First-principles data

Formula & Space group & Case & Method & Highest power factor normalised by the relaxation time at 300 K [×10¹⁰ W/(m K² s)] & Highest power factor normalised by the relaxation time at 600 K [×10¹⁰ W/(m K² s)] & Highest power factor normalised by the relaxation time at 900 K [×10¹⁰ W/(m K² s)] \\
\hline
InTaO$_{3}$ & C2/m & free carriers (electrons) & HSE06+SOC & 6.2 & 18 & 28 \\
AlSiP & R3m & hole-type charge carriers & r2SCAN+SOC & 8.3 & 20 & 34 \\
Mg$_{3}$ZnO$_{4}$ & Cmmm & hole-type charge carriers & r2SCAN+SOC & 58 & 77 & 84 \\
Bi(CO$_{3}$)F & P-62m & hole-type charge carriers & r2SCAN+SOC & 24 & 35 & 37 \\